Computed values

low-density amorphous InGaZnO4 (5.24 g/cm³), Zn atom (with a share of the trapped electrons; neighbours O at 1.95, 1.99 and 2.03 Å; nearest metal Ga at 2.47 Å; 1.5 Å from the defect) at an O vacancy holding one H (charge -1; as H on metal; the missing O was bonded to 2 Ga and 1 Zn; nearest metals Zn at 1.5 Å, Ga at 1.7 Å, Ga at 2.1 Å, In at 3.3 Å and In at 3.8 Å) by HSE06 on r2SCAN geometries (remark: such values missed their lab check; a learned potential made the glass; metals trap two of the electrons, and in HSE06 such forms are almost never as stable as charge +1) -> zinc-67 quadrupolar coupling C_Q 9.3 MHz, electric field gradient asymmetry parameter 0.69